First-principles data

Compound & Space group & Theory & Shear modulus G [GPa] & Modulus of elasticity in tension [GPa] & Transverse contraction ratio & Theoretical density [g/cc] & Hydrostatic bulk modulus [GPa] & Universal anisotropy index A^U & measured \\
\hline
palladium tin sulfide (PdSnS$_{3}$) & C2/m & r2SCAN+rVV10 & 13.6 & 35.3 & 0.30 & 4.57 & 23.9 & 4.3 & - \\
Zr$_{2}$Pd$_{9}$Au intermetallic & P4/mmm & r2SCAN & 70.2 & 186 & 0.32 & 11.6 & 177 & 0.49 & - \\
zirconium aluminum oxide (Zr$_{3}$Al$_{2}$O) & P4$_{1}$32 & r2SCAN & 91.8 & 227 & 0.24 & 5.71 & 144 & 0.00 & - \\
3R-WS$_{2}$ & - & r2SCAN+rVV10 & 42.1 & 102 & 0.22 & 7.58 & 39.2 & 6.7 & density = 7.73 g/cm³ (3R); WS2 (P63/mmc): Young's modulus = 302.4 GPa (monolayer), bulk modulus = 61 GPa \\
stannite Cu2ZnGeSe4 & I-42m & r2SCAN & 30.1 & 78.8 & 0.31 & 5.54 & 68.1 & 0.82 & density = 5.52 g/cm³ (stannite, X-ray) \\
Pd$_{2}$AuIn$_{4}$ intermetallic & R$\bar{3}$m & r2SCAN & 13.9 & 39.6 & 0.43 & 9.55 & 87.8 & 9.2 & - \\
manganese cobalt aluminum germanide (Mn$_{4}$Co$_{8}$Al$_{3}$Ge) & R$\bar{3}$m & r2SCAN & 118 & 295 & 0.25 & 7.71 & 200 & 0.90 & - \\
CuCdAlS3 & Cm & r2SCAN & 27.6 & 73.8 & 0.34 & 4.05 & 75.8 & 0.99 & - \\
Sc2FeInC & P4/mmm, No. 123 & r2SCAN & 71.4 & 176 & 0.24 & 5.54 & 110 & 0.60 & - \\
Zr$_{2}$GeSiTe$_{2}$ & P$\bar{4}$m2 & r2SCAN+rVV10 & 43.4 & 102 & 0.17 & 6.60 & 35.0 & 3.8 & - \\
Cr$_{3}$Cu$_{2}$GeS$_{8}$ & R$\bar{3}$m & r2SCAN & 42.5 & 111 & 0.31 & 4.21 & 95.9 & 0.06 & - \\
ScMnFe intermetallic & Imma & r2SCAN & 48.8 & 120 & 0.23 & 5.55 & 73.8 & 0.35 & - \\
C14H8S2 & P21/c & r2SCAN+rVV10 & 5.2 & 13.8 & 0.31 & 1.55 & 11.8 & 5.5 & - \\
MnPdPt$_{2}$ intermetallic & P4/mmm & r2SCAN & 80.2 & 212 & 0.32 & 15.4 & 201 & 0.72 & - \\
SmCoGa$_{2}$ intermetallic & Cmmm & r2SCAN & 49.6 & 127 & 0.28 & 7.80 & 93.3 & 0.22 & - \\
NbV$_{4}$W intermetallic & F$\bar{4}$3m & r2SCAN & 85.6 & 228 & 0.33 & 9.14 & 225 & 0.00 & - \\
samarium aluminum germanide (Sm$_{2}$AlGe$_{6}$) & C2/m & r2SCAN & 45.7 & 116 & 0.26 & 6.80 & 81.3 & 0.52 & - \\
Y$_{2}$IrPdGa$_{4}$ intermetallic & Amm2 & r2SCAN & 49.2 & 129 & 0.31 & 8.59 & 107 & 0.83 & - \\
RuIrB2 & P-6m2 & r2SCAN & 121 & 323 & 0.34 & 12.6 & 323 & 1.9 & - \\
stannite-type SnCdCu$_{2}$S$_{4}$ & - & r2SCAN & 25.6 & 68.5 & 0.34 & 4.76 & 71.9 & 0.98 & density = 4.766 g/cm³ (tetragonal, X-ray density) \\
bismuth magnesium titanium oxide (Bi$_{2}$MgTiO$_{6}$) & R3 & r2SCAN & 43.8 & 115 & 0.31 & 7.72 & 94.6 & 2.7 & - \\
copper iridium oxide (CuIrO$_{4}$) & I4$_{1}$md & r2SCAN & 82.4 & 220 & 0.33 & 8.71 & 216 & 2.8 & - \\
BaGe$_{2}$F$_{6}$ & C2/c & r2SCAN & 12.0 & 31.1 & 0.30 & 4.12 & 24.2 & 3.0 & - \\
RhLaSbO & P4/nmm & r2SCAN & 40.2 & 104 & 0.30 & 7.81 & 83.1 & 0.69 & - \\